Q: What does DFT-PBEsol give for Ag substituting for Ru in TaRu2Al (P4/mmm) (1 in 16)?
A: The substitutional energy is 2.27 eV.

Q: What does PET-OMat-S (machine-learned potential) give for BaZn2Ga2 (P4/nmm) (remark: without LO-TO splitting)?
A: The highest-frequency Γ mode without LO–TO splitting is 161 1/cm.